{"formula": "TaRhSn", "sg": "F4̄3m", "xc": "r2SCAN", "vibrational Helmholtz energy A_vib at 50 K [meV/atom]": 30, "vibrational Helmholtz energy A_vib at 100 K [meV/atom]": 26, "vibrational Helmholtz energy A_vib at 200 K [meV/atom]": 8, "vibrational Helmholtz energy A_vib at 298 K [meV/atom]": -22, "vibrational Helmholtz energy A_vib at 600 K [meV/atom]": -156, "vibrational Helmholtz energy A_vib at 1000 K [meV/atom]": -393}
{"formula": "EuGe2-type CaSi2", "sg": "P-3m1", "xc": "r²SCAN + spin-orbit coupling", "remark": "The undoped crystal's own electrons and holes change the coefficient by 10 μV/K or more up to 10²¹ per cm³ at 300 K, up to 10²¹ at 600 K and up to 10²¹ at 900 K, and the second set's often at heavier doping and lower temperature too. Those values, of which some even have their sign reversed, hang on the overlap, and on giving electrons and holes the same relaxation time. r2SCAN can close a real gap", "intrinsic σ/τ along the a axis at 300 K [×10¹⁸ per Ω m s]": 210, "intrinsic σ/τ along the a axis at 600 K [×10¹⁸ per Ω m s]": 220, "intrinsic σ/τ along the a axis at 900 K [×10¹⁸ per Ω m s]": 220, "undoped electrical conductivity over relaxation time along the c axis at 300 K [×10¹⁸ per Ω m s]": 120, "undoped electrical conductivity over relaxation time along the c axis at 600 K [×10¹⁸ per Ω m s]": 120, "undoped electrical conductivity over relaxation time along the c axis at 900 K [×10¹⁸ per Ω m s]": 120}
{"formula": "Ba₂BiFeO₆", "sg": "Fm3̄m", "case": "at 600 kelvin", "xc": "r²SCAN+U", "lattice thermal conductivity [W/(m·K)]": 2.7, "isotopically pure lattice thermal conductivity [W/(m·K)]": 2.7, "κ_lat (grain size 100 nm) [W/(m·K)]": 2.3, "phonon thermal diffusivity Dph [mm²/s]": 0.95, "volumetric specific heat at constant volume [MJ/(m³ K)]": 2.81, "heat-capacity-weighted anharmonic linewidth (% of frequency)": 7.1}
{"formula": "BaHfOS₂", "sg": "P4/mmm", "case": "holes", "xc": "HSE06 + spin-orbit coupling", "(PF/τ)_max (300 K) [×10¹⁰ W/(m K² s)]": 14, "(PF/τ)_max (600 K) [×10¹⁰ W/(m K² s)]": 47, "(PF/τ)_max (900 K) [×10¹⁰ W/(m K² s)]": 86}
{"formula": "RbSrCl₃", "sg": "Pnma", "case": "holes", "xc": "r²SCAN + spin-orbit coupling", "remark": "The holes are so heavy that they may hop rather than move in bands, which the calculation assumes", "thermopower at 900 K for a doping level of 1e+18 cm⁻³ [μV/K]": 920, "thermopower at 900 K for a doping level of 1e+19 cm⁻³ [μV/K]": 722, "thermopower at 900 K for a doping level of 1e+20 cm⁻³ [μV/K]": 524, "thermopower at 900 K for a doping level of 1e+21 cm⁻³ [μV/K]": 328}
{"formula": "K₄BeAs₂", "sg": "R3̄m", "xc": "HSE06 + spin-orbit coupling", "intrinsic Seebeck coefficient at 900 K with DOS scattering [μV/K]": -818}
{"formula": "CaMg₂(SO₄)₃", "sg": "P6₃/m", "case": "conduction electrons", "xc": "r²SCAN + spin-orbit coupling", "thermopower at 600 K for a doping level of 1e+18 cm⁻³ [μV/K]": -535, "thermopower at 600 K for a doping level of 1e+19 cm⁻³ [μV/K]": -338, "thermopower at 600 K for a doping level of 1e+20 cm⁻³ [μV/K]": -156, "thermopower at 600 K for a doping level of 1e+21 cm⁻³ [μV/K]": -38}
{"formula": "CuCrF₆", "sg": "R3̄", "xc": "r²SCAN+U and HSE06", "ωLO,max [cm⁻¹]": 604}
{"formula": "BaCr2(P2O7)2", "sg": "P-1", "xc": "r²SCAN+U", "square root of the per-axis mean-square displacement (MSD) of Ba at 0 K [Å]": 0.041, "square root of the per-axis mean-square displacement (MSD) of Cr at 0 K [Å]": 0.036, "square root of the per-axis mean-square displacement (MSD) of P at 0 K [Å]": 0.039, "square root of the per-axis mean-square displacement (MSD) of O at 0 K [Å]": 0.056}
{"formula": "BaMn2(P2O7)2", "sg": "P-1", "xc": "r²SCAN+U", "convex hull distance ΔE_hull [meV/atom]": 0.0, "density [g/cc]": 3.50}
{"formula": "LiScSi₂O₆ clinopyroxene", "sg": "C2/c", "xc": "r2SCAN", "shortest Si–O distance [Å]": 1.60, "shortest Sc–O distance [Å]": 2.01, "shortest Li–O distance [Å]": 2.04}
{"formula": "strontium borophosphate (SrBPO₅)", "sg": "P3₁21", "case": "holes", "xc": "r²SCAN + spin-orbit coupling", "(PF/τ)_max (300 K) [×10¹⁰ W/(m K² s)]": 16, "(PF/τ)_max (600 K) [×10¹⁰ W/(m K² s)]": 25, "(PF/τ)_max (900 K) [×10¹⁰ W/(m K² s)]": 28}
{"formula": "SrCa₂Te₃", "sg": "P3̄m1", "case": "conduction electrons", "xc": "r²SCAN + spin-orbit coupling", "(PF/τ)_max (300 K) [×10¹⁰ W/(m K² s)]": 10, "(PF/τ)_max (600 K) [×10¹⁰ W/(m K² s)]": 29, "(PF/τ)_max (900 K) [×10¹⁰ W/(m K² s)]": 51}
{"formula": "zinc monoselenide (ZnSe)", "sg": "R3m", "xc": "r2SCAN", "largest linear electro-optic coefficient [pm/V]": 2.73, "max. electro-optic FOM (n³r) [pm/V]": 43.9, "largest n³r divided by the dielectric constant along the field [pm/V]": 4.58}
{"formula": "Ag₂P₂O₇", "sg": "C2/m", "xc": "r2SCAN", "ΔHf [eV atom⁻¹]": -1.56}
{"formula": "CsCa(N₃)₃·H₂O", "sg": "P1̄", "case": "conduction electrons", "xc": "HSE06 + spin-orbit coupling", "thermopower at 900 K for a doping level of 1e+18 cm⁻³ [μV/K]": -724, "thermopower at 900 K for a doping level of 1e+19 cm⁻³ [μV/K]": -526, "thermopower at 900 K for a doping level of 1e+20 cm⁻³ [μV/K]": -327, "thermopower at 900 K for a doping level of 1e+21 cm⁻³ [μV/K]": -130}